DFT results

IrN2 (P21/c); HSE06; unit cell dimension a: 4.801 Å; lattice parameter b: 4.872 Å; c: 4.842 Å; β angle of the conventional unit cell: 108.0 degrees
AlIn$_4$P$_2$Sb$_3$ (No. 44); HSE06; unit cell dimension a: 4.380 Å; lattice parameter b: 4.407 Å; c: 30.89 Å; ρ: 5.088 g/cm^3; average nearest-neighbor distance: 2.658 Å; shortest nearest-neighbor distance: 2.487 Å